HSE06 on r²SCAN+rVV10 geometries predicts that O-deficient, Sc-doped monoclinic Hf0.5Zr0.5O2 (P21/c), 6.25% of cation sites holding Sc and 1.56% of O sites empty for charge neutrality (coherent with the (111) plane of the polar phase at +1% biaxial strain, in its own most stable orientation, one SQS supercell (Hf15Zr15Sc2O63)) (remark: not checked against measurements) has a HOMO offset relative to the polar Pca2_1 film, with levels aligned at the anions of -0.22 eV and an E_CBM − E_CBM(polar Pca21 film), aligned at the anions of -0.16 eV.

HSE06 gives the C–vacancy complex (C_O–v_O) in bixbyite In2O3 (No. 206) (charge +1, spin 1/2, about C1 symmetry, nucleus: C with 4 In at 2.11 to 2.45 Å, part of the defect and with the most spin) (remark: this charge is never the stable one) a smallest-magnitude principal value of the ¹³C hyperfine tensor of 5.29 MHz, a ¹³C hyperfine principal value A_2 (intermediate in magnitude) of 7.09 MHz, a largest-magnitude principal value of the ¹³C hyperfine tensor of 185 MHz and a core-polarization contribution to the ¹³C isotropic hyperfine coupling constant of -72.6 MHz.

r2SCAN gives an O atom (bonded to 1 In and 2 Ga; 2.78 Å from the defect) at an O vacancy (charge +2; the missing O was bonded to 2 Ga and 1 Zn; nearest metals Zn at 2.2 Å, Ga at 2.3 Å, Ga at 2.3 Å, Ga at 3.0 Å and Ga at 3.2 Å) in a-InGaZnO (In:Ga:Zn = 1:2:1) (remark: such values missed their lab check; a learned potential made the glass) a ¹⁷O quadrupolar coupling constant C_Q of 3.67 MHz and a η (EFG) of 0.56.

PBE0-D3(BJ)//ωB97X-D3(BJ) gives the gas-phase dissociation Rh(MeCp)(C2H4) → Rh(MeCp) + C2H4 (remark: not checked against measurements) a D_0 of 1.96 eV.

B3LYP-D4/C-PCM gives the first transition state in the aqueous cleavage of the Si-C bond of Si(CH2SiH3)(OH)2-CH2SiH3 (a cluster model of SiC or SiCO) by acid hydrolysis with H3O⁺ (3 further explicit waters, etchant at 1 mol/L, direct path with no adduct; at this point: H transfer) a length of the Si–C bond to the leaving group of 1.955 Å and an unsigned wavenumber of the imaginary mode of 1274 cm-1.

r²SCAN-D4//ωB97X-D3(BJ) gives the gas-phase dissociative electron attachment e⁻ + YH(vinyl)2 → Y(vinyl)2 + H⁻ (remark: not checked against measurements) a 0 K thermochemical threshold energy of 2.33 eV.

HSE06 predicts that a Ru atom occupying an Al lattice site (Ru_Al) in α-AlF3 has a nearest-neighbour Ru–F distance, charge state -1 of 2.03 Å and an off-center displacement of Ru (charge state -1) of 0.00 Å.

LAK ΔSCF on r²SCAN geometries gives an Al atom (bonded to 3 O at 1.77 to 1.85 Å and 2 Ru at 2.52 to 2.92 Å; 2.3 Å into the amorphous Al2O3 from the electrode's outer plane) in a stack of Ru(0001)/a-Al2O3/Ru(0001) (remark: atoms' shifts narrowly missed their lab check; one small model of the interface; the stack has a lower, rebuilt form; the shift's zero is unsure by a few tenths of an eV; the frozen core made Al's shifts 12% off in test molecules) an Al 2p binding energy shift relative to the average in amorphous Al2O3 at 3 to 5.5 Å from the metal of -1.14 eV.

transition-state theory on ωB97M-V//PBE0-D3(BJ) gives the gas-phase reaction WCp2H2 + H2O → WCpH2(OH) + CpH (remark: not checked against measurements; the barrier from the reactants' complex may be much higher) a log10 of the pseudo-first-order rate constant in s⁻¹ at 100 Pa of co-reactant and 200 °C of -17.8, a log10 of the pseudo-first-order rate constant in s⁻¹ at 100 Pa of co-reactant and 300 °C of -14.2 and a log10 of the pseudo-first-order rate constant in s⁻¹ at 100 Pa of co-reactant and 400 °C of -11.7.

ωB97M-V//ωB97X-D3(BJ) predicts that gaseous SnCl(OMe) (name: chloro(methoxo)tin) has a ground-state spin multiplicity (2S + 1) of 1.

r²SCAN-D4//ωB97X-D3(BJ) predicts that the F-loss channel forming WF3⁻ in DEA to gaseous WF4 (remark: not checked against measurements) has a 0 K thermochemical threshold energy of 4.45 eV.

B3LYP-D4/C-PCM gives the fourth transition state in the aqueous cleavage of the Si-N bond of Si(OH)3-NHSiH3 (a cluster model of silicon nitride) by F⁻ (3 further explicit waters, etchant at 1 mol/L, associative path; at this point: Si-N breaks) a length of the Si–N bond to the leaving group of 2.336 Å and an unsigned wavenumber of the imaginary mode of 167 cm-1.

LAK with a full core hole on r²SCAN geometries predicts that an O atom (neighbours Ga at 1.88 Å (which has 4 O), Ga at 1.90 Å (4 O), Zn at 1.98 Å (4 O)) in amorphous InGaZnO4 of low density (5.24 g/cm³) (defect-free, quenched sample 2, 1 eV broadening, energy scale calibrated to ZnO's measured peak) (remark: not checked against measurements; a learned potential made the glass) has an O K-edge absorption intensity at the top of peak 1 of 3 (as a cross section) of 0.97 Mb, an oxygen K-edge photoabsorption cross section at peak 2 of 3 of 0.87 Mb and a maximum cross-section of the 3rd of 3 peaks in the O K-edge absorption spectrum of 0.35 Mb.

r²SCAN + transition-state theory with a kT/h prefactor gives an As dangling bond (backed by one As, one Ga and one In) near the interface of Al2O3 on As-terminated In0.5Ga0.5As(001) (1.4 Å into the In0.5Ga0.5As from interface 2, the lower As-terminated (001) face of In0.5Ga0.5As against Al2O3, total charge 0, reaction: among the atoms of As• + HCl, a step that breaks As-H and forms As-H) (remark: one path at one site in one model; a more direct path may be much lower; not checked against measurements) a log10 of the ZPE-corrected forward rate constant in s⁻¹ at 125 °C of -5.6, a log10 of the ZPE-corrected forward rate constant in s⁻¹ at 400 °C of 2.2, a base-10 logarithm of the reverse rate constant (s⁻¹) including zero-point energy at 125 °C of -7.2 and a base-10 logarithm of the reverse rate constant (s⁻¹) including zero-point energy at 400 °C of 1.2.

r²SCAN on r²SCAN+rVV10 geometries gives a surface W atom (bonded to 10 W, and to 2 O of the adsorbate; 0.1 Å above the adsorbate-free surface's top heavy atom) beside reacted O2 (split into 2 × O (on W)) on W(110) (clean surface) (areal coverage of 0.88 per square nanometer) (remark: other products may be lower) a Bader effective charge of tungsten in the ground state of 0.65 e and a Bader charge of W with the core hole (hole charge included) of 0.11 e.

r²SCAN with semicore states predicts that an In atom (bonded to 5 O at 2.04 to 2.61 Å) in amorphous In-Ga-Zn oxide (In:Ga:Zn = 1:3:2) (defect-free, quenched sample 1) (remark: such values missed their lab check, which had only other elements; a learned potential made the glass) has a ¹¹⁵In quadrupolar coupling constant C_Q of 286 MHz.

r²SCAN+rVV10//rev-vdW-DF2 predicts that MoO2F2(a) + SiH3(a) → MoO2F(a) + SiH3F(a) on a Mo(110) surface (remark: this method puts whole depositions too far uphill) has a reaction energy for separately adsorbed reactants and products of -0.53 eV.

r²SCAN-D4//ωB97X-D3(BJ) predicts that the reaction CH2=NH(g) + e⁻ → HCNH⁺(g) + H(g) + 2e⁻ (parent molecule: methanimine) has a 0 K thermochemical threshold energy of 11.17 eV.

r2SCAN predicts that an In atom (bonded to 6 O; 3.56 Å from the defect) at interstitial H (charge -1; as a hydroxyl; nearest metals Ga at 2.7 Å, Zn at 2.7 Å, In at 2.9 Å, In at 2.9 Å and In at 3.1 Å) in a-InGaZnO (In:Ga:Zn = 2:2:1) (remark: not checked against measurements; a learned potential made the glass; metals trap two of the electrons, and in HSE06 such forms are almost never as stable as charge +1; without the cell's charged background, about 0.2 eV higher per unit of positive charge; with the core hole its sign may differ) has an initial-state chemical shift of the In 1s binding energy from its mean in the defect-free film of 0.40 eV and an initial-state In 1s core-level binding energy shift relative to the same atom in the defect-free structure of 0.39 eV.

harmonic transition-state theory on RPBE//rev-vdW-DF2 predicts that Al(CH3)BrCl(a) → AlBrCl(a) + CH3(a), Al3Sc(111), Al/Sc termination has a log10 of the forward rate constant in s⁻¹ at 200 °C of 2.5, a log10 of the forward rate constant in s⁻¹ at 300 °C of 4.2, a log10 of the forward rate constant in s⁻¹ at 400 °C of 5.4, a 300 °C reverse rate constant per site at unit coverages, log10(k/s⁻¹) of 7.3 and a log10 of the reactive sticking coefficient at 300 °C of -5.5.

PBE0-D3(BJ) gives the gas-phase reaction BMe2(NiPr2) → BHMe2 + iPrN=CMe2 (remark: not checked against measurements) a Δ‡H at 298 K (one step) of 201.7 kJ/mol and a ΔS‡ (298 K, 1 bar), one step of 0 J/(mol K).

transition-state theory on PBEsol gives a single Rh adatom at an A-type step on Rh(111) with 50% Ge in the edge row, at every other site (remark: the same calculation in r2SCAN+rVV10 missed its lab check on barriers; the adatom is metastable, as it's lower once it enters or rearranges the surface; the added element's arrangement is assumed; only a scale, as the barrier is under 3 kT) an on-terrace surface-diffusion hopping rate per path at 400 °C of 1.4e+11 s⁻¹.

HSE06 gives interstitial Cu diffusion in m-HfO2 (path: the lowest for long-range travel, charge +2) (remark: a rival form or path lies close; the supercell may bias an open shell's anisotropy; not checked against measurements) a lowest principal value of the elastic dipole difference, saddle point minus orientation-averaged ground state (positive = expansive) of 0.2 eV, a ΔP_2 (ΔP_1 ≤ ΔP_2 ≤ ΔP_3), principal values of the saddle-point elastic dipole minus the orientation-averaged ground-state dipole, positive = expansive of 11.1 eV and a maximum eigenvalue of the elastic dipole difference P_saddle − ⟨P_gs⟩, with ⟨ ⟩ the average over orientations (positive = expansive) of 17.4 eV.

DD-RSH-CAM gives interstitial Na in zinc-blende ZnSe (F-43m) a nearest-neighbour Na–Zn distance, charge state +1 of 2.67 Å.